CsCu₂IBrCl (space group P2₁/m, monoclinic) | r²SCAN+rVV10 | formation enthalpy: -0.98 eV per atom